ordered Mg<sub>0.75</sub>Hg<sub>0.25</sub>O (C2/m) by DFT-r2SCAN → mean electron effective mass 0.29 electron masses
Zr<sub>2</sub>GeAsTe<sub>2</sub> (P-4m2) by rVV10 → lowest optical phonon at the zone centre (negative if imaginary) 87.13 cm⁻¹
RuSrBa<sub>2</sub>Se<sub>6</sub> (I4/m) by SevenNet-l3i5 (machine-learned potential) → lowest optical phonon at the zone centre (negative if imaginary) 16.24 cm⁻¹
OsOCl<sub>2</sub> (Immm) by DFT (LDA) → density of states within about 0.2 eV of the Fermi level 0.221 states/eV per atom, mean Fermi velocity 8.062 10⁵ m/s
AuFr<sub>2</sub>Cl<sub>5</sub> (P4/mmm), on the lattice of Fr2CuCl5 by DFT-HSE06 → density of states within about 0.2 eV of the Fermi level 0.370 states/eV per atom
PdTe<sub>2</sub>Se<sub>3</sub> (Pm) by DFT-r2SCAN → density of states within about 0.4 eV of the Fermi level 0.349 states/eV per atom, highest zone-centre vibration of the computed cell 206.7 cm⁻¹
ordered PbS<sub>0.5</sub>Se<sub>0.5</sub> (I4<sub>1</sub>/amd) by DFT-PBEsol → lowest optical phonon at the zone centre (negative if imaginary) 31.07 cm⁻¹
Zn<sub>3</sub>LiPd<sub>2</sub>Y<sub>6</sub> (I4mm) by MACE-MPA-0 (machine-learned potential) → shear modulus (Hill average) 30.56 GPa, Young's modulus (Hill average) 77.98 GPa, elastic constant C11 107.7 GPa, elastic constant C12 31.30 GPa, elastic constant C13 40.02 GPa, elastic constant C33 84.73 GPa